Computed values

| compound | system | method | remark | result |
|---|---|---|---|---|
| In,Ta-codoped polar orthorhombic ZrO2 (Pca2₁) with 6.25% In and 6.25% Ta on the cation sites | zero pressure, single Zr28In2Ta2O64 SQS realization, uniform (no nucleation or domain walls) switching through the tetragonal phase | DFT-r2SCAN | not checked against measurements | polarization reversal barrier 40.8 meV per formula unit; reaction energy of polarization switching, E_final − E_initial, without dopant rearrangement -1.3 meV per formula unit; Psp (half the switching charge along c) 51.1 μC/cm² |
| vacancy-compensated Gd-doped Pca2₁ ZrO2, Gd on 6.25% of cation sites and vacancies on 1.56% of O sites | (111) layer under equibiaxial strain of 0%, one Zr30Gd2O63 special quasi-random cell, domain-wall-free switching with interchange of spacer and polar sublayers | DFT-r2SCAN | not checked against measurements | polarization reversal barrier 20.8 meV per formula unit; reaction energy of polarization switching, E_final − E_initial, without dopant rearrangement 4.8 meV per formula unit; Psp (half the switching charge along c) 46.0 μC/cm² |
| wurtzite AlN doped with 16.7% Y on the cation sites | Al40Y8N48 SQS (one configuration), (0001) film strained biaxially by -2%, homogeneous +P to -P or reverse switching through the layered hexagonal structure | HSE06 on r2SCAN+rVV10 geometries | not checked against measurements | polarization reversal barrier 524.9 meV per formula unit |
| wurtzite Ga0.75Sc0.25N doped with 16.7% In on the cation sites | stress-free, one Ga28Sc12In8N48 SQS, most favourable unconstrained ferroelectric reversal path identified in a cell of 48 f.u. | DFT (LDA) | not checked against measurements | polarization reversal barrier 90.7 meV per formula unit |
| wurtzite Al0.83Sc0.17N doped with 12.5% Gd on the cation sites | stress-free, single Al34Sc8Gd6N48 special quasirandom structure, collective polarization reversal through the hexagonal-BN-like intermediate | HSE06 on r2SCAN+rVV10 geometries | not checked against measurements | polarization reversal barrier 160.9 meV per formula unit |
| polar orthorhombic (Pca21) Hf0.5Zr0.5O2 with Y on 6.25% of the cation sites, compensating vacancies on 1.56% of the O sites and uncompensated vacancies on 3.12% of the O sites | stress-free, one quasi-random Hf15Zr15Y2O61 cell, uniform polarization reversal with oxygen crossing the cation planes, through Pbcm | DFT-r2SCAN | not checked against measurements | polarization reversal barrier 158.2 meV per formula unit; reaction energy of polarization switching, E_final − E_initial, without dopant rearrangement 16.8 meV per formula unit; Psp (half the switching charge along c) 67.7 μC/cm² |
| polar orthorhombic (Pca21) ZrO2 with Sc on 12.5% of the cation sites and compensating vacancies on 3.12% of the O sites | stress-free, one quasi-random Zr28Sc4O62 cell, lowest unconstrained path found for polarization reversal in 32 formula units | DFT-PBEsol | not checked against measurements; the polar phase is strongly distorted | polarization reversal barrier 8.1 meV per formula unit |
| wurtzite AlN with Ti on 4.17% of the cation sites and C on 4.17% of the anion sites | stress-free, one quasi-random Al46Ti2C2N46 cell, lowest unconstrained path found for polarization reversal in 48 formula units | DFT (LDA) | not checked against measurements | polarization reversal barrier 91.5 meV per formula unit |
| vacancy-compensated Bi-doped Pca2₁ Hf0.5Zr0.5O2, Bi on 12.5% of cation sites and vacancies on 3.12% of O sites | zero pressure, single Hf14Zr14Bi4O62 SQS realization, uniform (no nucleation or domain walls) switching through the tetragonal phase | DFT-r2SCAN | not checked against measurements | polarization reversal barrier 55.4 meV per formula unit; reaction energy of polarization switching, E_final − E_initial, without dopant rearrangement 32.0 meV per formula unit; Psp (half the switching charge along c) 38.4 μC/cm² |
| vacancy-compensated Mg-doped Pca2₁ Hf0.5Zr0.5O2, Mg on 3.12% of cation sites and vacancies on 1.56% of O sites | (111) epitaxial film, -3% biaxial strain, alloy modeled by one Zr16Hf15MgO63 SQS, polarization reversal of 32 formula units along the lowest path found without constraints | DFT-r2SCAN | not checked against measurements; the path passes a structure below both polar states | polarization reversal barrier 18.5 meV per formula unit |
| vacancy-compensated Ga-doped Pca2₁ Hf0.5Zr0.5O2, Ga on 6.25% of cation sites and vacancies on 1.56% of O sites | (111) epitaxial film, +2% biaxial strain, alloy modeled by one Hf15Zr15Ga2O63 SQS, polarization reversal of 32 formula units along the lowest path found without constraints | DFT (LDA) | not checked against measurements; its saddle is one of uniform reversal | polarization reversal barrier 27.8 meV per formula unit |
| polar orthorhombic HfO2 with Ti substituting for 6.25% of the cations | stress-free, one Hf30Ti2O64 SQS, most favourable unconstrained ferroelectric reversal path identified in a cell of 32 f.u. | DFT (LDA) | not checked against measurements | polarization reversal barrier 55.5 meV per formula unit |
| Gd,Ta-codoped polar orthorhombic HfO2 (Pca2₁) with 3.12% Gd and 3.12% Ta on the cation sites | zero pressure, single Hf30GdTaO64 SQS realization, uniform (no nucleation or domain walls) switching through the tetragonal phase | r2SCAN+rVV10 | not checked against measurements | polarization reversal barrier 77.3 meV per formula unit; reaction energy of polarization switching, E_final − E_initial, without dopant rearrangement -2.2 meV per formula unit; Psp (half the switching charge along c) 53.8 μC/cm² |
| vacancy-compensated Ca-doped Pca2₁ HfO2, Ca on 3.12% of cation sites and vacancies on 1.56% of O sites | (111) film, +3% biaxial strain, Hf31CaO63 SQS cell, homogeneous polarization switching via Pbcm with O crossing the cation planes | DFT (LDA) | not checked against measurements | polarization reversal barrier 172.3 meV per formula unit; reaction energy of polarization switching, E_final − E_initial, without dopant rearrangement -2.0 meV per formula unit; Psp (half the switching charge along c) 72.6 μC/cm² |
| wurtzite Al0.67Sc0.33N with Y on 8.33% of the cation sites | (0001) film at -3% biaxial strain, one quasi-random Al28Sc16Y4N48 cell, uniform polarization reversal through the layered hexagonal structure | r2SCAN+rVV10 | not checked against measurements | polarization reversal barrier 399.3 meV per formula unit; reaction energy of polarization switching, E_final − E_initial, without dopant rearrangement 7.1 meV per formula unit |
| orthorhombic Pca2₁ Hf0.75Zr0.25O2 | stress-free, one Hf24Zr8O64 SQS, most favourable unconstrained ferroelectric reversal path identified in a cell of 32 f.u. | DFT-PBEsol | not checked against measurements | polarization reversal barrier 58.1 meV per formula unit |
| Al0.67Sc0.33N (wurtzite, compensated vacancies, cation sites 2.08% vacant, N sites 2.08% vacant) | stress-free, single Al31Sc16N47 special quasirandom structure, collective polarization reversal through the hexagonal-BN-like intermediate | DFT (LDA) | not checked against measurements | polarization reversal barrier 24.9 meV per formula unit; reaction energy of polarization switching, E_final − E_initial, without dopant rearrangement -4.7 meV per formula unit |
| AlN (wurtzite), Hf content 12.5% of cation sites, compensating cation vacancies 4.17% of cation sites | stress-free, one Al40Hf6N48 SQS, most favourable unconstrained ferroelectric reversal path identified in a cell of 48 f.u. | DFT (LDA) | not checked against measurements | polarization reversal barrier 70.8 meV per formula unit |
| vacancy-compensated Ba-doped Pca2₁ HfO2, Ba on 3.12% of cation sites and vacancies on 1.56% of O sites | (111) layer under equibiaxial strain of 0%, one Hf31BaO63 special quasi-random cell, domain-wall-free switching with interchange of spacer and polar sublayers | DFT-PBEsol | not checked against measurements; another path to the same state is lower | polarization reversal barrier 83.8 meV per formula unit |
| vacancy-compensated Mg-doped Pca2₁ HfO2, Mg on 3.12% of cation sites and vacancies on 1.56% of O sites | (001) film, +1% biaxial strain, Hf31MgO63 SQS cell, homogeneous polarization switching via Pbcm with O crossing the cation planes | DFT-r2SCAN | not checked against measurements | polarization reversal barrier 177.2 meV per formula unit; reaction energy of polarization switching, E_final − E_initial, without dopant rearrangement 0.0 meV per formula unit; Psp (half the switching charge along c) 69.4 μC/cm² |
| wurtzite GaN doped with 50% Gd on the cation sites | stress-free, single Ga24Gd24N48 special quasirandom structure, collective polarization reversal through the hexagonal-BN-like intermediate | DFT-r2SCAN | not checked against measurements | polarization reversal barrier 177.1 meV per formula unit; reaction energy of polarization switching, E_final − E_initial, without dopant rearrangement 13.4 meV per formula unit |
| Gd,F-codoped polar orthorhombic ZrO2 (Pca2₁) with Gd on 3.12% of cation sites and F on 1.56% of anion sites | fully relaxed at zero stress, one Zr31GdO63F special quasirandom structure, uniform switching path that exchanges the polar and spacer layers | DFT (LDA) | not checked against measurements | polarization reversal barrier 45.0 meV per formula unit; reaction energy of polarization switching, E_final − E_initial, without dopant rearrangement 16.4 meV per formula unit; Psp (half the switching charge along c) 54.8 μC/cm² |
| wurtzite Al0.75Sc0.25N doped with 8.33% La on the cation sites | Al32Sc12La4N48 SQS (one configuration), (0001) film strained biaxially by +3%, homogeneous +P to -P or reverse switching through the layered hexagonal structure | r2SCAN+rVV10 | not checked against measurements | polarization reversal barrier 177.5 meV per formula unit; reaction energy of polarization switching, E_final − E_initial, without dopant rearrangement 25.9 meV per formula unit; Psp (half the switching charge along c) 92.8 μC/cm² |
| Ca and Nb co-doped wurtzite GaN (4.17% and 2.08% of cation sites, respectively) | stress-free, one Ga45Ca2NbN48 SQS, most favourable unconstrained ferroelectric reversal path identified in a cell of 48 f.u. | DFT-r2SCAN | not checked against measurements | polarization reversal barrier 103.9 meV per formula unit |
| Nb,N-codoped polar orthorhombic ZrO2 (Pca2₁) with Nb on 12.5% of cation sites and N on 6.25% of anion sites | stress-free, one Zr28Nb4O60N4 SQS, most favourable unconstrained ferroelectric reversal path identified in a cell of 32 f.u. | r2SCAN+rVV10 | not checked against measurements | polarization reversal barrier 36.2 meV per formula unit |
| wurtzite AlN doped with 41.7% Sc on the cation sites | (0001) epitaxial film, -1% biaxial strain, alloy modeled by one Al28Sc20N48 SQS, polarization reversal of 48 formula units along the lowest path found without constraints | DFT-r2SCAN | not checked against measurements | polarization reversal barrier 58.9 meV per formula unit |
| Y–Si co-doped polar o-phase HfO2 (Pca2_1) with Y on 6.25% and Si on 3.12% of cation sites, compensated by vacancies on 1.56% of O sites | fully relaxed at zero stress, one Hf29Y2SiO63 special quasirandom structure, uniform switching path that exchanges the polar and spacer layers | r2SCAN+rVV10 | not checked against measurements; includes an atom's hop to another site; another path to the same state is lower | polarization reversal barrier 99.4 meV per formula unit |
| wurtzite AlN doped with 33.3% Gd on the cation sites | Al32Gd16N48 SQS (one configuration), (0001) film strained biaxially by -1%, homogeneous +P to -P or reverse switching through the layered hexagonal structure | r2SCAN+rVV10 | not checked against measurements | polarization reversal barrier 424.8 meV per formula unit; reaction energy of polarization switching, E_final − E_initial, without dopant rearrangement 3.5 meV per formula unit |
| wurtzite Al0.75Sc0.25N doped with 16.7% Ga on the cation sites | (0001) epitaxial film, 0% biaxial strain, alloy modeled by one Al28Sc12Ga8N48 SQS, polarization reversal of 48 formula units along the lowest path found without constraints | HSE06 on r2SCAN+rVV10 geometries | not checked against measurements | polarization reversal barrier 75.8 meV per formula unit |
| polar orthorhombic (Pca21) Hf0.5Zr0.5O2 with Al on 3.12% of the cation sites, Ga on 3.12% of the cation sites and compensating vacancies on 1.56% of the O sites | stress-free, one quasi-random Hf15Zr15AlGaO63 cell, uniform polarization reversal through the tetragonal structure | DFT-r2SCAN | not checked against measurements; the tetragonal structure is distorted | polarization reversal barrier 45.4 meV per formula unit; reaction energy of polarization switching, E_final − E_initial, without dopant rearrangement 35.0 meV per formula unit; Psp (half the switching charge along c) 42.0 μC/cm² |
| polar orthorhombic ZrO2 with Ti substituting for 6.25% of the cations | (111) layer under equibiaxial strain of +1%, one Zr30Ti2O64 special quasi-random cell, domain-wall-free switching with interchange of spacer and polar sublayers | DFT-r2SCAN | not checked against measurements | polarization reversal barrier 27.6 meV per formula unit; reaction energy of polarization switching, E_final − E_initial, without dopant rearrangement 0.0 meV per formula unit; Psp (half the switching charge along c) 44.6 μC/cm² |
| vacancy-compensated Bi-doped Pca2₁ Hf0.5Zr0.5O2, Bi on 18.8% of cation sites and vacancies on 4.69% of O sites | fully relaxed at zero stress, one Hf13Zr13Bi6O61 special quasirandom structure, uniform switching path that exchanges the polar and spacer layers | r2SCAN+rVV10 | not checked against measurements; includes an atom's hop to another site | polarization reversal barrier 56.1 meV per formula unit; reaction energy of polarization switching, E_final − E_initial, without dopant rearrangement 42.5 meV per formula unit; Psp (half the switching charge along c) 38.2 μC/cm² |